DFT results

DFT (r2SCAN) gives TaTiMo5Pd (space group Immm) a ρ_calc of 10.69 g/cm3, a mean nearest-neighbor separation of 2.739 angstrom, an a of 6.304 angstrom, a b lattice parameter of 6.324 angstrom, a c of 6.352 angstrom and a mean bond length between the Mo site and its 8 nearest neighbours of 2.739 angstrom.
DFT-PBEsol predicts that Ag3VS3Te (space group R3m) has a ρ_calc of 4.774 g/cm3, a mean nearest-neighbor separation of 2.356 angstrom, an a of 8.655 angstrom, a c of 9.626 angstrom and a mean bond length between the Ag site and its 6 nearest neighbours of 2.665 angstrom.
DFT-PBEsol predicts that Hg2Ge2SeO (space group P21/m) has a ρ_calc of 7.642 g/cm3, a mean nearest-neighbor separation of 2.413 angstrom, an a of 6.462 angstrom, a b lattice parameter of 5.348 angstrom, a c of 8.065 angstrom and a β angle of the conventional unit cell of 90.04 deg.
r2SCAN+rVV10 gives AlB4N2P3 (space group R3m) a ρ_calc of 2.986 g/cm3, a mean nearest-neighbor separation of 1.775 angstrom, an a of 2.869 angstrom, a c of 44.74 angstrom and an average first-shell bond length around the Al site of 1.946 angstrom.